DFT results

When fluorine trapped by the carbon vacancy in AlCTi2 [P63/mmc] is calculated with r²SCAN+rVV10 on rescaled r²SCAN geometries (remark: not checked against measurements), the log10 of the vacancies per host atom needed to trap half of the F (100 °C) is -19.6, the log10 of the vacancies per host atom needed to trap half of the F (400 °C) is -10.9 and the log10 of the vacancies per host atom needed to trap half of the F (800 °C) is -6.8.